Calculated properties

wolframite-type MgWO4 (space group P2/c, no. 13), oxygen-site selenium (SeO) (next to 1 W), 1 in every 16 substituted | HSE | substitution energy: 5.18 eV
In2GaAl3Sb6 (space group Pm, no. 6), antimony-site arsenic (AsSb) (site 4 of 6), 1 in every 24 substituted | PET-OMat-S (machine-learned potential) | substitution energy: -0.39 eV